Computed values

With DFT (PBEsol), we obtain for CaPdBi2O6 (R3) a ΔH_f of -1.39 eV atom⁻¹.
Calculations on MgLaScCd (F4̄3m, no. 216) with DFT (PBEsol) yield a ΔH_f of -0.16 eV atom⁻¹.
With DFT-LDA, we obtain for CdSnS₂ (P4/mmm, no. 123) (remark: doubtful: it includes the strain energy of another functional's geometry) a ΔH_f of -0.50 eV atom⁻¹.
Calculations on TaVSi₂As₂ (P4mm, no. 99) with MS-PBEl yield a ΔH_f of -0.46 eV atom⁻¹.
With r2SCAN+rVV10, we obtain for ZrTiSe₂Te₂ (P3m1, no. 156) a ΔH_f of -1.18 eV atom⁻¹.
With DFT (PBEsol), we obtain for Cu₂TlAlSeS₃ (P1, no. 1) a ΔH_f of -0.50 eV atom⁻¹.
With DFT (PBEsol), we obtain for MgScCu2Ga2 (P-3m1) a ΔH_f of -0.38 eV atom⁻¹.
Calculations on SrAg₂S₂ (P3̄m1, no. 164) with HSE06 hybrid DFT yield a ΔH_f of -1.03 eV atom⁻¹.
Calculations on RbK2H3 (Immm) with DFT-LDA (remark: doubtful: it includes the strain energy of another functional's geometry) yield a ΔH_f of -0.23 eV atom⁻¹.
With MACE-MPA-0 (machine-learned potential), we obtain for ScInAl₂N₄ (C2/m, no. 12) a ΔH_f of -0.95 eV atom⁻¹.
With vdW-DF-C09, we obtain for ZnC₂N₂S₂ (C2/m, no. 12) (remark: doubtful: it includes the strain energy of another functional's geometry) a ΔH_f of 0.06 eV atom⁻¹.
Calculations on In₂Al₃P₅ (Imm2, no. 44) with PET-MAD-S 1.6 (machine-learned potential) yield a ΔH_f of -0.58 eV atom⁻¹.
Calculations on Pt₅AlP (P4/mmm, no. 123) with r2SCAN meta-GGA yield a ΔH_f of -0.66 eV atom⁻¹.
With r2SCAN meta-GGA, we obtain for CsK2TlF4 (Cm) a ΔH_f of -2.60 eV atom⁻¹.
With r2SCAN+SOC, we obtain for Li₂RaSiSe₄ (I4̄2m, no. 121) a ΔH_f of -1.39 eV atom⁻¹.
With DFT (PBEsol), we obtain for Mg₂CdO₃ (Immm, no. 71) a ΔH_f of -1.57 eV atom⁻¹.
With r2SCAN meta-GGA, we obtain for TaW (Pmm2, no. 25) a ΔH_f of 0.07 eV atom⁻¹.
With PET-OMat-S+D3(BJ) (machine-learned potential), we obtain for Bi₄S₄I₃Cl (P3m1, no. 156) a ΔH_f of -0.65 eV atom⁻¹.
With DFT (PBEsol), we obtain for ZrNi5As (P4/mmm) a ΔH_f of -0.35 eV atom⁻¹.
With r2SCAN meta-GGA, we obtain for Sc2ZrAg3 (P4/mmm) a ΔH_f of -0.17 eV atom⁻¹.
With PET-OMAD-S (machine-learned potential), we obtain for Hf2SnTe3H6 (Cm) a ΔH_f of -0.22 eV atom⁻¹.
With r2SCAN+SOC, we obtain for Mg₆La₄LiAg (Fmm2, no. 42) a ΔH_f of -0.11 eV atom⁻¹.
Calculations on LaCuAl (P6̄2m, no. 189) with r2SCAN meta-GGA yield a ΔH_f of -0.39 eV atom⁻¹.
With DFT (PBEsol), we obtain for NaCuS (P6₃/mmc, no. 194) a ΔH_f of -0.67 eV atom⁻¹.